Simulation summary

AlGa2NP2 in No. 119, +1.5% uniaxial strain parallel to [001]
functional: r²SCAN
avg. transverse strain εT: -0.467 %

CdMgS4Zn2 in No. 121, -1.5% uniaxial strain parallel to [110]
functional: r²SCAN
avg. transverse strain εT: 0.456 %

CrRh2Sn in No. 139, +2% uniaxial strain parallel to [110]
functional: r²SCAN
avg. transverse strain εT: -0.551 %

Hf2SSe2Te in No. 156, +0.75% uniaxial strain parallel to [11-20]
functional: r²SCAN+D3(BJ)
avg. transverse strain εT: -0.138 %

AgCuMgSnTe4 in No. 82, +2% uniaxial strain parallel to [001]
functional: r²SCAN
avg. transverse strain εT: -0.760 %

In3Ni2 in No. 164, -0.8% uniaxial strain parallel to [11-20]
functional: r²SCAN
avg. transverse strain εT: 0.240 %

Bi2Cs2O5 in No. 1, -1.5% uniaxial strain parallel to [100]
functional: PBEsol
avg. transverse strain εT: 0.959 %

C2SiTi in No. 160, +0.5% uniaxial strain parallel to [0001]
functional: r²SCAN
avg. transverse strain εT: -0.103 %

barium silicide in No. 191, +1% uniaxial strain parallel to [11-20]
functional: r²SCAN
avg. transverse strain εT: -0.411 %

VPd7 in I4/mmm, +1% uniaxial strain along [110]
functional: r²SCAN
avg. transverse strain εT: -0.321 %

BeS4Zn3 in No. 160, +1.6% uniaxial strain parallel to [1-100]
functional: r²SCAN
avg. transverse strain εT: -0.437 %

SSe2TeZn4 in No. 121, -3% uniaxial strain parallel to [001]
functional: r²SCAN
avg. transverse strain εT: 1.139 %